Calculated properties

Q: What does r2SCAN give for ordered CdSn<sub>0.5</sub>Ge<sub>0.5</sub>P<sub>0.5</sub>Sb<sub>1.5</sub> (P1)?
A: The polycrystalline shear modulus in the Voigt-Reuss-Hill approximation is 23.54 GPa, the isotropic Young's modulus in the Voigt–Reuss–Hill (VRH) scheme is 60.88 GPa, the mixing enthalpy with respect to C2 Cd<sub>2</sub>Sn<sub>2</sub>PSb<sub>3</sub> and C2 Cd<sub>2</sub>Ge<sub>2</sub>PSb<sub>3</sub> is 3.283 meV atom⁻¹, the polycrystalline Poisson's ratio ν (Hill average) is 0.293, the longitudinal sound velocity v<sub>l</sub> (polycrystalline) is 3.828 km/s and the transverse sound velocity v<sub>t</sub> of the polycrystalline aggregate is 2.070 km/s.

Task: estimate the PET-OMat-S (machine-learned potential) result for full-Heusler AlMn<sub>2</sub>Ti(110) (t<sub>film</sub> = 6.2 Å).
Answer: surface energy σ 2.09 J m⁻²

Task: estimate the BEEF-vdW result for a neutral silver-site vacancy (site 3 of 3) in Ag<sub>5</sub>Al (Cmmm) (simulation box of 36 atoms).
Answer: average DOS within approximately ±0.4 eV of the Fermi level 0.305 states/eV per atom

Q: What does PBEsol give for the (100) surface of Mn2Zr2CGe2 (I4/mmm) (7.6 Å film)?
A: The work function φ is 4.12 eV.

Q: What does PBEsol give for BPSe<sub>4</sub>(100) (I-4) (t<sub>film</sub> = 11.2 Å)?
A: The IP is 5.27 eV.

Task: estimate the PBEsol result for CuPt<sub>4</sub>(110) (I4/m) (t<sub>film</sub> = 8.6 Å).
Answer: average DOS within approximately ±0.2 eV of the Fermi level 1.465 states/eV per atom

Q: What does optB88-vdW give for Ga<sub>2</sub>MoNb<sub>2</sub>(100) (P4/mbm) (t<sub>film</sub> = 10.1 Å)?
A: The average DOS within approximately ±0.2 eV of the Fermi level is 0.748 states/eV per atom.

Q: What does LDA give for Ir<sub>3</sub>Ru(110) (P4/mmm) (t<sub>film</sub> = 5.7 Å) (remark: doubtful)?
A: The average DOS within approximately ±0.2 eV of the Fermi level is 1.271 states/eV per atom.

Task: estimate the r2SCAN result for antimony replacing zinc (site 2 of 2) in willemite (zinc silicate) (site fraction 1/12).
Answer: substitution energy E<sub>sub</sub> 4.10 eV

Q: What does LDA give for aluminum replacing lead (site 3 of 4) in ordered PbSe<sub>0.625</sub>Te<sub>0.375</sub> (P2/m) (site fraction 1/16)?
A: The theoretical width of the largest electronic gap close to E<sub>F</sub> is 0.281 eV and the theoretical energy gap between occupied and unoccupied states is 0.000 eV.

Q: What does HSE06 give for NbPdTi<sub>2</sub> (P4/mmm) (remark: doubtful: it includes the strain energy of another functional's geometry)?
A: The formation energy per atom is -0.35 eV per atom.

Q: What does LDA give for a sheet of Hf<sub>2</sub>PtSe<sub>4</sub>Te<sub>2</sub> (Cm) (2-layer slab) (remark: doubtful: the gap is so narrow that the bands may be crossed or inverted)?
A: The theoretical smallest valence-to-conduction band gap at the same k-point is 0.139 eV.